At the GGA-PBEsol level, Hf2S3 (C2/m, no. 12) shows a Debye temperature derived from elastic moduli of 327.4 K.